| compound | space group | case | theory | remark | energy above its best site at the step [eV] |
|---|---|---|---|---|---|
| Cu | Fm-3m | F atom adsorption on the (111) surface, unreconstructed, with the A step (close-packed, with a square microfacet), on the vicinal (557) surface with terraces 12.4 Å wide, one F per 7.6 Å of step, with F at the step, in an fcc hollow, bonded to 1 Cu of the terrace and 2 Cu of the step's foot | PBEsol | not checked against measurements; on a coarse k-mesh; may be a saddle | 0.62 |